crystal; space group; system; functional; remark; net spin magnetisation per cell [μ_B]; maximum local spin moment [μ_B]
ordered RbSbS0.5Se1.5; P1; Br substitutional on Se (site 2 of 3), sublattice concentration 1/12; DFT (PBEsol); -; 1; 0.271
AlFeMgO4; Imma; Cl substitutional on O (next to 2 Al, 1 Fe and 1 Mg), sublattice concentration 1/16; DFT (PBEsol); doubtful: the cell isn't fully relaxed; 0.043; 3.876
ordered GaP0.5As0.5; Pmc2_1; neutral P vacancy (site 1 of 2), 32 atoms per supercell; DFT (LDA); doubtful; 0.060; 0.006
zinc germanium nitride; R3m; neutral Ge vacancy, 28 atoms per supercell; optB88-vdW; doubtful: the moment doesn't fit the electron count, so bands are partly filled on this k-mesh; 1.778; 0.730
cubic calcium metasilicate perovskite; -; Ti substitutional on Ca, sublattice concentration 1/8; DFT (PBEsol); -; 2; 1.643
AlB5Ga2N8; R3m; C substitutional on N (site 6 of 8), 3.12% C-doped; DFT (PBEsol); doubtful; 0.120; 0.033
lanthanum(III) tungstate; C2/c; Ru substitutional on W (4-fold site), sublattice concentration 1/6; DFT (r2SCAN); -; 2; 0.897
C2La2N4O; C2/c; Br substitutional on O, sublattice concentration 1/6; r2SCAN+D3(BJ)-ATM; -; 1; 0.091
Bi2OS2; P4/nmm; P substitutional on S (1-fold site), 25% P-doped; r2SCAN+D3(BJ); doubtful; 1; 0.541
AgZn2AlS4; I-42m; Hg substituting for Al, 1 in 4; DFT (PBEsol); doubtful; 0.324; 0.041
ordered In0.25Ga0.75P0.5As0.5; Amm2; Sn substitutional on As, sublattice concentration 1/8; r2SCAN+D3(BJ); doubtful; 0.222; 0.032
AcCsTe2; R-3m; Sb substitutional on Te, 25% Sb-doped; MGGAC; -; 1.005; 0.357